Computed values

We ran B3LYP-D4/C-PCM on the second intermediate in the aqueous cleavage of the In-O bond of In(OH)2(H2O)-OSi(OH)3 (a cluster model of a silicate of In) by HF2⁻ (3 further explicit waters, etchant at 1 mol/L, a path on which the metal first binds the new group; at this point: with the bond whole and a new group other than water on the metal) and found that its In–O(leaving group) distance is 2.175 angstrom.